Computed values

Ag2AuSn (space group P3m1) by PET-OMat-S (machine-learned potential) -> formation energy 0.03 eV per atom
rutile GeO2 (space group P42/mnm) by hybrid DFT (HSE06) -> theoretical band gap 3.11 eV; vs observed: band gap = 4.68 eV (rutile)